{"compound": "GaInO3(0001) surface", "space_group": "R-3", "system": "14.1 Å thick film", "method": "GGA-PBEsol", "mean distance to the nearest neighbour [Å]": 1.986, "distance between the film's outermost nuclei [Å]": 12.02, "shortest distance between two atoms [Å]": 1.920}